First-principles data

compound & method & VBO (K₀.₅Ag₀.₅NbO₃ − K₀.₅Na₀.₅Nb₀.₂₅Sb₀.₇₅O₃) [eV] & calculated energy gap of K₀.₅Ag₀.₅NbO₃ [eV] & calculated energy gap of K₀.₅Na₀.₅Nb₀.₂₅Sb₀.₇₅O₃ [eV] \\
\hline
KₓAg₁₋ₓNbO₃ (x = 0.5)–K₀.₅Na₀.₅Nb₀.₂₅Sb₀.₇₅O₃ heterointerface (substrate: NaNbO₃(001)) & a dielectric-dependent hybrid + SOC & 1.129 & 2.497 & 4.098 \\